First-principles data

rhombohedral InN4Sc2Y (R3m), neutral vacant yttrium site, supercell size: 32 atoms | BLYP (remark: doubtful) | net spin magnetisation per cell: 0.461 μB | max. atomic spin moment m_s: 0.183 μB
hexagonal NiPd (P-6m2), (11-20) facet, 8.1 Å thick | GGA-PBE | average DOS within approximately ±0.2 eV of the Fermi level: 1.671 states/eV per atom | spin polarization P close to the Fermi level: -76.27 % | max. atomic spin moment m_s: 0.965 μB